Computed values

Compound, Space group, Case, Functional, Remark, Result
4H-silicon carbide, "P6_3mc, hexagonal", "vacancy-mediated selenium diffusion on the silicon sublattice, path: the lowest for long-range travel within one plane, charge +1", r²SCAN, a rival form or path lies close; the supercell may bias an open shell's anisotropy; not checked against measurements, slope of the migration barrier with tensile biaxial strain in the (001) plane -312 meV/%; slope of the migration barrier with tensile strain under uniaxial stress along [100] (minimum over orientations) -186 meV/%; slope of the migration barrier with tensile strain under uniaxial stress along [100] (maximum over orientations) -14 meV/%
ferroelectric orthorhombic hafnium dioxide, -, "copper interstitial migration, path: the lowest for long-range travel along one line, charge +2", r²SCAN, the supercell may bias an open shell's anisotropy; not checked against measurements, slope of the migration barrier with tensile biaxial strain in the (001) plane -36 meV/%; slope of the migration barrier with tensile strain under uniaxial stress along [100] -18 meV/%